Simulation summary

near-interface oxygen vacancy in a-ZrO₂/a-Al₂O₃, site in the amorphous Al₂O₃ film, 0.1 Å off interface 1, bonds to 1 aluminum and 2 zirconium; TASK (remark: one site in one model; the glass itself may hold the carrier; the same calculation in HSE06 missed its lab check); (-1/-2) charge transition level above the VBM of amorphous ZrO₂ 4.60 eV